Computed values

At the HSE06 ΔSCF on r2SCAN+rVV10 geometries level, a C atom (in a molecule with no bond to the surface; bonded to O and Co; one of 6 alike) of intact adsorbed dicobalt hexacarbonyl tert-butylacetylene on a-SiO2 (4.1 Si-CH3/nm²) (coverage 0.69 per nm²) (remark: not checked against measurements; one small patch, and a learned potential made the glass; less sure, as electrons probably drifted into a level that the hole pulls down) shows a core-level C 1s binding-energy shift (relative to C bonded to O and Co in gaseous CCTBA, a mean over 6 such atoms) of -0.91 eV.
At the r2SCAN ΔSCF on r2SCAN+rVV10 geometries level, a C atom (bonded to 3 H and C; one of 8 alike) of intact adsorbed Ti(OiPr)4 on hydroxylated m-HfO2(-111) with terminal and bridging OH coverages of 2.3 and 2.3 nm⁻² (coverage 0.57 per nm²) (remark: not checked against measurements) shows a core-level C 1s binding-energy shift (relative to C bonded to 3 H and C in gaseous Ti(OiPr)4) of -0.44 eV, an initial-state part of the C 1s shift (relative to C bonded to 3 H and C in gaseous Ti(OiPr)4) of 0.47 eV and a final-state (screening) part of the C 1s shift (relative to C bonded to 3 H and C in gaseous Ti(OiPr)4) of -0.91 eV.
At the r2SCAN ΔSCF on r2SCAN+rVV10 geometries level, a C atom (bonded to 2 H, C and P) of intact adsorbed BuPO3H2 on clean Ru(0001) (coverage 0.63 per nm²) (remark: not checked against measurements) shows a core-level C 1s binding-energy shift (relative to C bonded to 2 H, C and P in gaseous BuPO3H2, after adding the adsorbate-free surface's work function) of -0.78 eV, an initial-state part of the C 1s shift (relative to C bonded to 2 H, C and P in gaseous BuPO3H2, after adding the adsorbate-free surface's work function) of 1.29 eV and a final-state (screening) part of the C 1s shift (relative to C bonded to 2 H, C and P in gaseous BuPO3H2, after adding the adsorbate-free surface's work function) of -2.07 eV.
At the HSE06 ΔSCF on r2SCAN+rVV10 geometries level, a C atom (bonded to 3 H and O; one of 4 alike) of intact adsorbed Zr(OMe)4 on hydroxyl-covered (0001) face of alpha-Al2O3 bearing 15.3 bridged OH groups per square nanometre (coverage 0.73 per nm²) (remark: not checked against measurements) shows a core-level C 1s binding-energy shift (relative to C bonded to 3 H and O in gaseous Zr(OMe)4) of -1.82 eV.
According to r2SCAN ΔSCF on r2SCAN+rVV10 geometries, a C atom (in C2H3O2; bonded to 2 O and C) of reacted acetic acid (split into C2H3O2 (on Si) and H (on N)) on non-crystalline Si3N4 with 4.3 F and 4.3 NH terminations per nm² (coverage 0.86 per nm²) (remark: not checked against measurements; one small patch, and a learned potential made the glass; the surface is metastable, as it has a lower form; other products may be lower; less sure, as electrons probably drifted into a level that the hole pulls down) has a ΔBE(C 1s) vs. C bonded to 2 O and C in AcOH(g) of -1.26 eV and a C 1s BE shift due to final-state effects (ref. C bound to 2 O and C in AcOH vapour) of -1.73 eV.
At the r2SCAN ΔSCF level, the C_Si-C_Si associate in 4H-silicon carbide in P6_3mc, hexagonal (4H polytype, charge +2, on the Si site with 4 C at 1.88 to 1.89 Å, atom: C with 4 C at 1.49 to 1.85 Å, part of the defect) (remark: such values missed their lab check) shows a C 1s core-level shift with respect to the site-averaged pristine bulk value of 4.38 eV, a C 1s initial-state CLS vs. site-averaged C in the defect-free host of 4.51 eV and a core-hole screening component of the C 1s XPS chemical shift with respect to the mean over carbon sites in the defect-free crystal of -0.13 eV.
At the r2SCAN ΔSCF on r2SCAN+rVV10 geometries level, a C atom (bonded to 2 H, C and Si) of intact adsorbed Si(nPr)(OMe)3 on hydroxylated m-ZrO2(-111) slab with 4.5 bridge-bonded OH per nm² of surface (coverage 0.75 per nm²) (remark: not checked against measurements; a bond of the surface opens) shows a core-level C 1s binding-energy shift (relative to C bonded to 2 H, C and Si in gaseous Si(nPr)(OMe)3) of -0.60 eV, an initial-state part of the C 1s shift (relative to C bonded to 2 H, C and Si in gaseous Si(nPr)(OMe)3) of 0.49 eV and a final-state (screening) part of the C 1s shift (relative to C bonded to 2 H, C and Si in gaseous Si(nPr)(OMe)3) of -1.09 eV.
At the HSE06 ΔSCF on r2SCAN+rVV10 geometries level, a C atom (bonded to O and 2 C, and to O of the surface) of intact adsorbed hexafluoroacetylacetone (enol) on bare (101) surface of anatase TiO2 (coverage 0.86 per nm²) (remark: not checked against measurements; at best metastable, as a reacted form is lower) shows a C 1s core-level shift vs. gas-phase hexafluoroacetylacetone (reference C bonded to O and 2 C, 1.31, 1.36 and 1.52 Å from its non-H neighbours) of -0.30 eV.
According to HSE06 ΔSCF, a C atom (bonded to 1 H at 1.08 Å, 1 C at 1.55 Å and 2 Si at 1.85 to 1.93 Å; 1.2 Å from the defect's centre; 1.5 Å into the 4H-SiC from the interface at the Si face (0001) of 4H-SiC) at a regular C-C bond with added 2 F (charge 0; 0.4 Å into the 4H-SiC from the interface at the Si face (0001) of 4H-SiC) in a stack of model 4 of SiO2 on polar 4H-SiC surfaces (remark: atoms' shifts narrowly missed their lab check; one small model of the interface; a bond of the stack has broken; the named bond stays whole, and another breaks) has a ΔBE (C 1s, same atom, with defect minus without) of -0.31 eV.
According to r2SCAN ΔSCF on r2SCAN+rVV10 geometries, a C atom (in C6H15O3Si; bonded to 3 H and C; one of 3 alike) of reacted Si(OEt)4 (split into C6H15FO3Si (with F from the slab, with no bond to the surface) and C2H5O (on Si)) on Si(100)-(2×1), with one F on each dimer atom (coverage 0.85 per nm²) (remark: not checked against measurements; other products may be lower) has a C 1s CLS referenced to C bonded to 3 H and C in the free Si(OEt)4 molecule of -0.17 eV, an initial-state part of the C 1s shift (relative to C bonded to 3 H and C in gaseous Si(OEt)4) of 0.81 eV and a final-state (screening) part of the C 1s shift (relative to C bonded to 3 H and C in gaseous Si(OEt)4) of -0.98 eV.